{"compound": "Ta(NMe2)5 adsorbed on fluorinated β-Ga2O3(010), with 2.9 terminal F and 8.7 bridging F per nm²", "system": "undissociated, 0.73 molecules/nm²", "method": "ωB97M-V//r²SCAN+rVV10", "remark": "not checked against measurements; partly dissociated, with a bond stretched by over 18%; the surface is metastable, as it has a lower form; a bond of the surface opens", "E_slab+ads − E_slab − E_ads,free [eV]": -3.00}
{"compound": "Ge–Ge bond rupture on NH2O⁻ attack in aqueous medium (germanium represented by the cluster GeH2(OH)–GeH3)", "system": "with 3 extra explicit water molecules and 1 M etchant, via an associative route", "method": "PBE0-D3(BJ)/SMD//B3LYP-D4", "remark": "this method missed its lab check; ωB97M-V's barriers for Ge and SiGe are far above those from measured etch rates", "ΔG‡(25 °C, largest rise from reactants or any earlier minimum) [kJ mol⁻¹]": 76.6, "log₁₀(k_TST/s⁻¹) per bond (25 °C, [etchant] = 1 M)": -0.6}
{"compound": "H/Si(100)-(2×1) with H-Si-Si-H dimers", "system": "etch step (*Si)2(*SiH)Si• + IF5(g) → (*Si)2(*SiH)SiF + IF4(g) (the dangling bond taking F from IF5), 1.18 nm² slab model", "method": "RPBE//r²SCAN+rVV10", "remark": "r2SCAN+rVV10 missed its lab check on barriers; semilocal DFT tends to lower or remove radicals' barriers", "activation barrier relative to the adsorbed reactants [eV]": -0.18, "E_TS (relative to separated reactants) [eV]": 0.03}
{"compound": "atom of tungsten replacing scandium at the coincidence interface joining the (111) face of Al3Sc to the (0001) face of ruthenium", "system": "most open Sc site substituted, 1 solute/0.87 nm², supercell of 3:13 surface cells, relative rotation 16.1°, strain in Ru 2.7% and 2.7%", "method": "r2SCAN meta-GGA", "remark": "not checked against measurements; an idealized interface, with no sites tried inside the Ru", "segregation energy from substitutional solution in the Al3Sc bulk (negative when the solute is bound) [eV]": -0.25}
{"compound": "Si2CN4", "space_group": "Aea2", "system": "Cd at the C position", "method": "r2SCAN meta-GGA", "r_min(Cd–N), charge state q = -2 [Å]": 2.03, "off-centre displacement of the Cd atom at charge -2 [Å]": 0.87}
{"compound": "decomposition of WOF4* to WOF3* + F* over silicon-terminated tetragonal WSi2(112) with preadsorbed chlorine (6.4 atoms/nm²)", "system": "lateral cell area: 1.24 nm²", "method": "optB88-vdW//rev-vdW-DF2", "remark": "the same calculation in rev-vdW-DF2 missed its lab check on clean surfaces' barriers; the surface itself rearranges; the layer has a lower arrangement that the search missed; may include a further rebuilding of the surface", "activation barrier relative to the adsorbed reactant [eV]": 0.71}
{"compound": "the aqueous cleavage of the Sc-O bond of Sc(OH)2(H2O)-OSi(OH)3 (a cluster model of a silicate of Sc) by water", "system": "3 further explicit waters, in pure water, hydrolysis", "method": "ωB97M-V/SMD//B3LYP-D4", "remark": "this method missed its lab check; the change with temperature is unreliable; the metal has fewer neighbors than in many solids, so may react far more easily than its film; the metal may hold too few waters; ωB97M-V's barriers on metals are below measured ones; forms with a further bridge, which can be much lower, were left out", "ΔG‡(80 °C, largest rise from reactants or any earlier minimum) [kJ mol⁻¹]": 57.3, "log10 of the per-bond transition state theory rate in s⁻¹ at 80 °C in pure H2O": 4.4, "ΔG‡(160 °C, largest rise from reactants or any earlier minimum) [kJ mol⁻¹]": 60.7, "log10 of the per-bond transition state theory rate in s⁻¹ at 160 °C in pure H2O": 5.6}
{"compound": "wurtzite Al0.67Sc0.33N(0001) capacitor with short-circuited Ir(111) electrodes", "system": "8 cation planes thick, ordered alloy with zigzag chains of the rarer cation, fcc Ir strained to fit the film, abrupt single-domain model, polarized from bottom to top, with one N vacancy in the outermost layer at the top interface, one per 55 Å², neutral cell, planes counted from the interface that the polarization points away from", "method": "r²SCAN+rVV10", "remark": "not checked against measurements", "polar cation–anion offset (out of plane, cation plane no. 1) [Å]": 0.45, "polar cation–anion offset (out of plane, cation plane no. 2) [Å]": 0.49, "polar cation–anion offset (out of plane, cation plane no. 3) [Å]": 0.48, "polar cation–anion offset (out of plane, cation plane no. 4) [Å]": 0.48, "polar cation–anion offset (out of plane, cation plane no. 5) [Å]": 0.47, "polar cation–anion offset (out of plane, cation plane no. 6) [Å]": 0.48}